Calculated properties

| compound | symmetry | theory | result |
|---|---|---|---|
| Au4Be3 | I4/mmm | DFT (r2SCAN) | free-carrier plasma energy without interband screening 7.11 eV; minimum unscreened plasma energy over polarizations 4.61 eV; LSPR quality factor −ε′/ε″ (λ = 633 nm) 0.75; αs (opaque sample) 26 %; T_lum (film thickness 10 nm) 26 %; hyperbolic bandwidth 0.00 eV |
| Ta4GaGe | P4/mcc | DFT (r2SCAN) | free-carrier plasma energy without interband screening 3.51 eV; minimum unscreened plasma energy over polarizations 2.35 eV; lowest volume plasmon energy Ep 20.24 eV; αs (opaque sample) 46 %; T_lum (film thickness 10 nm) 20 %; hyperbolic bandwidth 0.00 eV |